[r2SCAN] Ta4Li2O11 in R-3c, No. 167: one-dimensional r.m.s. amplitude of vibration of lithium atoms at 0 K = 0.104 Å, one-dimensional r.m.s. amplitude of vibration of tantalum atoms at 0 K = 0.028 Å, one-dimensional r.m.s. amplitude of vibration of oxygen atoms at 0 K = 0.055 Å
[r²SCAN + SOC] Ca2PdF6 in Cmce, holes (remark: The undoped crystal's own electrons and holes change the coefficient by 10 μV/K or more up to 10¹⁸ per cm³ at 900 K, and the second set's often at heavier doping and lower temperature too. Those values hang on the gap, and on giving electrons and holes the same relaxation time. r2SCAN usually makes a gap too narrow. HSE06 gives these bands a gap of 3.76 eV; The holes are so heavy that they may hop rather than move in bands, which the calculation assumes): absolute Seebeck coefficient S(T = 600 K) at doping level N = 1e+18 cm⁻³ = 830 uV/K, absolute Seebeck coefficient S(T = 600 K) at doping level N = 1e+19 cm⁻³ = 632 uV/K, absolute Seebeck coefficient S(T = 600 K) at doping level N = 1e+20 cm⁻³ = 433 uV/K, absolute Seebeck coefficient S(T = 600 K) at doping level N = 1e+21 cm⁻³ = 230 uV/K